With DFT-HSE06, we obtain for In3Al3P5Sb [P3m1] (biaxially strained by -3% in the (10-10) plane) a N(E) within ~0.4 eV of E_F of 0.045 states/eV per atom.